First-principles data

Within DFT (PBEsol), Ir₂Ni₆TaSi₃ (Pm) is found to have a ΔEf of -0.50 eV per atom.
Within r2SCAN meta-GGA, PbAg₄Sb₂ (R-3m) is found to have a ΔEf of 0.02 eV per atom.
Within PET-OMat-S (machine-learned potential), Sn₄Pb₄C₅Ge₃ (P3m1) (remark: doubtful: it includes the strain energy of another functional's geometry) is found to have a ΔEf of 0.90 eV per atom.
HfMoN₂ (P-6m2) was studied in DFT-LDA (remark: doubtful: it includes the strain energy of another functional's geometry), where its ΔEf equals -1.48 eV per atom.
Within DFT-LDA, HfZrO4 (Cmmm) (remark: doubtful: it includes the strain energy of another functional's geometry) is found to have a ΔEf of -3.81 eV per atom.
Within PW91, Zn3O2S (Imm2) (remark: doubtful: it includes the strain energy of another functional's geometry) is found to have a ΔEf of -1.22 eV per atom.
Within PET-OMat-S (machine-learned potential), CSi9 (Cm) is found to have a ΔEf of 0.10 eV per atom.
Within rev-vdW-DF2, HfSiN2O (Cc) (remark: doubtful: it includes the strain energy of another functional's geometry) is found to have a ΔEf of -1.95 eV per atom.
Na₂MnFeF₇ (Imma) was studied in PBE+U, where its ΔEf equals -2.90 eV per atom.
Within SevenNet-0 (machine-learned potential), rocksalt CdSe (initially in the B1 phase) (remark: doubtful: it includes the strain energy of another functional's geometry) is found to have a ΔEf of -0.47 eV per atom. Experiment gives CdSe (α (hexagonal), P63mc) a formation enthalpy of -136 kJ/mol, or -0.705 eV/atom (298 K).
ordered Sn₀.₅Si₀.₅O₂ (P-3m1) was studied in SCAN (remark: doubtful: it includes the strain energy of another functional's geometry), where its ΔEf equals -2.04 eV per atom.
Sc₂Bi₂AsCl (P3m1) was studied in vdW-DF-cx (remark: doubtful: it includes the strain energy of another functional's geometry), where its ΔEf equals -0.69 eV per atom.
Within vdW-DF-C09, Mg₂SnSiN₄ (I-4) (remark: doubtful: it includes the strain energy of another functional's geometry) is found to have a ΔEf of -1.01 eV per atom.
Within vdW-DF-cx, Ta₂ReMoSe₈ (P3m1) (remark: doubtful: it includes the strain energy of another functional's geometry) is found to have a ΔEf of -0.58 eV per atom.
Y₃TaO₇ (Cmme) was studied in MACE-MPA-0 (machine-learned potential), where its ΔEf equals -3.31 eV per atom.
PrCr2GaC (Cmcm) was studied in DFT (PBE), where its ΔEf equals -0.07 eV per atom.
SeS₂ (C2) (C2 ordering, 33% unlike pairs) was studied in r2SCAN+rVV10+SOC (remark: doubtful: it includes the strain energy of another functional's geometry), where its ΔEf equals -0.03 eV per atom.
SnCdGe₂N₄ (Cm) was studied in vdW-DF (remark: doubtful: it includes the strain energy of another functional's geometry), where its ΔEf equals 0.24 eV per atom.
LaSc₄Al₂N₇ (I4mm) was studied in DFT (PBE), where its ΔEf equals -1.41 eV per atom.
TlCrSi₂O₆ (C222) was studied in PBE+U, where its ΔEf equals -2.38 eV per atom.
Within DFT (PBEsol), CaPd2Cd (Fm-3m) is found to have a ΔEf of -0.52 eV per atom.
In₃ScO₆ (R3) was studied in SevenNet-l3i5+D3(BJ) (machine-learned potential), where its ΔEf equals -2.12 eV per atom.
Within LAK, ordered Sn₀.₁₂₅Si₀.₈₇₅C (R3m) (remark: doubtful: it includes the strain energy of another functional's geometry) is found to have a ΔEf of -0.07 eV per atom.
Within DFT (PBEsol), B2 CoAl (Pm-3m) is found to have a ΔEf of -0.61 eV per atom. In the lab, CoAl (Pm-3m) shows a formation enthalpy of -26.4 kcal/mol (CsCl type).
Ta5TiC6 (Pmmm) was studied in DFT (PBE), where its ΔEf equals -0.72 eV per atom.
Within DFT (PBEsol), Ge₂ZrTiO₆ (Pmm2) is found to have a ΔEf of -2.27 eV per atom.
Rb₂KMnO₃ (C2/m) was studied in PBE+U, where its ΔEf equals -1.66 eV per atom.
Ga3InSb4 (R3m) was studied in SCAN (remark: doubtful: it includes the strain energy of another functional's geometry), where its ΔEf equals -0.14 eV per atom.
Within MACE-MPA-0 (machine-learned potential), GaBN2 (P3m1) is found to have a ΔEf of -0.47 eV per atom.
SrCaHf2O6 (P4/mmm) was studied in DFT-LDA (remark: doubtful: it includes the strain energy of another functional's geometry), where its ΔEf equals -3.74 eV per atom.
Within DFT (PBE), CsLiTa2O6 (Fm-3m) is found to have a ΔEf of -2.54 eV per atom.
SrPd₂As₂ (P4/nmm) was studied in PET-OMat-S (machine-learned potential), where its ΔEf equals -0.77 eV per atom.